Mo(NH2)F* decomposition to Mo(NH)F* + H* over Mo/N-terminated β-Mo2N(001)
functional: rev-vdW-DF2
remark: the program warned about an electronic state
N-H separation at the saddle point for the dissociating bond: 1.42 Å
abs(ν_imag) at the TS, rigid slab: 1327 cm⁻¹
q_Bader(ads) at the TS: -0.71 e
zero-point energy contribution to the forward activation barrier: -0.20 eV

SrPt3Al2 [P6/mmm, #191], (10-10) top surface, current along [0001], single crystal with fully diffuse surfaces
functional: PBEsol + a Boltzmann size-effect model
remark: not checked against measurements; its bulk resistivity comes from a calculation that missed its lab check; the lattice has imaginary phonons at 295 K in one or more functionals
electrical resistivity as a 5 nm thin film at 295 K: 7.94 μΩ cm
electrical resistivity as a 10 nm thin film at 295 K: 6.54 μΩ cm
electrical resistivity as a 20 nm thin film at 295 K: 5.80 μΩ cm